{"formula": "MnFe3Co2Ni10", "sg": "No. 99", "case": "intermediate defect pair", "xc": "MEAM (force field)", "remark": "doubtful: the cells may differ in a second way, such as a distortion that only some of them made, so their differences needn't come from the stated change", "pair interaction energy (negative = attractive) [eV]": -0.009}
{"formula": "WSiC2", "sg": "P3m1", "case": "B substituting for C (next to 4 Si), 1 in 16", "xc": "rev-vdW-DF2", "density of electronic states g(E) within roughly 0.4 eV on either side of the Fermi level [states/eV per atom]": 0.286}
{"formula": "Al4Co", "sg": "No. 2", "xc": "GGA-PBEsol", "density of electronic states g(E) within roughly 0.4 eV on either side of the Fermi level [states/eV per atom]": 0.472}
{"formula": "AgCuAl(010) slab", "sg": "No. 44", "case": "6.3 Å thick layer", "xc": "GGA-PBEsol", "work function φ [eV]": 4.2}